At the rev-vdW-DF2 level, a 5-layer stack of MoS2 in AbA BcB CaC BcB CbC stacking (sites lettered from the bottom, anions in capitals) (remark: not checked against measurements) shows a spacing between the facing atomic planes of layers 1 and 2 (from the bottom) of 3.017 Å, a spacing between the facing atomic planes of layers 2 and 3 (from the bottom) of 3.016 Å, a spacing between the facing atomic planes of layers 3 and 4 (from the bottom) of 3.017 Å and a spacing between the facing atomic planes of layers 4 and 5 (from the bottom) of 3.042 Å. At the optB86b-vdW level, a 5-layer stack of WSe2 in AbA CaC AbA BaB AbA stacking (sites lettered from the bottom, anions in capitals) (remark: not checked against measurements) shows a spacing between the facing atomic planes of layers 1 and 2 (from the bottom) of 3.199 Å, a spacing between the facing atomic planes of layers 2 and 3 (from the bottom) of 3.199 Å, a spacing between the facing atomic planes of layers 3 and 4 (from the bottom) of 3.188 Å and a spacing between the facing atomic planes of layers 4 and 5 (from the bottom) of 3.188 Å. According to DFT (LDA), a 5-layer stack of WS2 in AbA BcB CaC AbA CaC stacking (sites lettered from the bottom, anions in capitals) (remark: not checked against measurements) has a spacing between the facing atomic planes of layers 1 and 2 (from the bottom) of 2.936 Å, a spacing between the facing atomic planes of layers 2 and 3 (from the bottom) of 2.942 Å, a spacing between the facing atomic planes of layers 3 and 4 (from the bottom) of 2.942 Å and a spacing between the facing atomic planes of layers 4 and 5 (from the bottom) of 2.936 Å. According to optB86b-vdW, a 5-layer stack of BN in Ab Bc Ca Ab Ca stacking (sites lettered from the bottom, anions in capitals) (remark: not checked against measurements) has a spacing between the facing atomic planes of layers 1 and 2 (from the bottom) of 3.258 Å, a spacing between the facing atomic planes of layers 2 and 3 (from the bottom) of 3.250 Å, a spacing between the facing atomic planes of layers 3 and 4 (from the bottom) of 3.250 Å and a spacing between the facing atomic planes of layers 4 and 5 (from the bottom) of 3.258 Å.